Computed values

O vacancy with added NH near the interface of SiO2 on Si(001) (model 2), in the silicon, 0.8 Å away from interface 1
functional: r2SCAN
remark: one site in one model; not checked against measurements
E_pass with N2 and H2 molecules, E_F at midgap of Si, negative means exothermic: -1.59 eV
energy of passivation by NH3 with release of H2 (exothermic if negative), Fermi level at mid-gap of silicon: -0.60 eV

a Si dangling bond (backed by three O) with added NH2 near the interface of SiO2 on Si0.5Ge0.5(001) strained to Si, 3.2 Å into the amorphous SiO2 from interface 2
functional: r2SCAN
remark: one site in one model; the site was built around H, so may be tight; a lower structure may be missing; its depth differs with its charge; not checked against measurements
ΔE_rxn for passivation against N2 and H2 molecules at a mid-gap E_F of Si0.5Ge0.5 (negative exothermic): -3.46 eV
NH3-based passivation reaction energy with 1/2 H2 by-product (negative if exothermic), Fermi energy at mid-gap of Si0.5Ge0.5: -2.47 eV